Calculated properties

r2SCAN run on Nb2CAs MAX phase finished: r2SCAN resistivity of a square wire of width 8 nm at room temperature, including any spin-orbit correction = 25.9 μΩ-cm, electron transport relaxation time τtr at room temperature (Drude model, r2SCAN, incl. any SOC correction) = 10.3 fs, ρph(77 K) from Ziman's formula (r2SCAN, with any SOC correction) = 1.85 μΩ-cm, unscreened plasma frequency (r2SCAN, spin-orbit corrected where applicable) = 5.13 eV, temperature coefficient of the phonon-limited resistivity at room temperature (r2SCAN, with any spin-orbit correction) = 0.411 % per K, resistivity along the most resistive direction divided by that along the least resistive (r²SCAN, any spin-orbit correction included) = 1.37